Simulation summary

According to SevenNet-0 (machine-learned potential), Os substituting for Fe (next to 7 Fe, 3 Ni and 4 P) in Fe2NiP (P1) (1 in 16) has a substitution energy of 0.67 eV.

According to r2SCAN+D3(BJ)-ATM+SOC, S_{Bi} in SrZnBiF (P4/nmm, No. 129) (substituted fraction x = 1/8) (remark: doubtful) has a substitution energy of -0.96 eV.